* Ca₂PdF₆ (space group P4₂/mnm): DFT (r2SCAN) average partial charge on calcium by Bader partitioning 1.69 e, average partial charge on palladium by Bader partitioning 1.34 e, average partial charge on fluorine by Bader partitioning -0.79 e
* C₁₆H₃₆N₄NiO₄P₂S₄ (space group P1̄): r²SCAN+rVV10 average partial charge on sulfur by Bader partitioning -0.54 e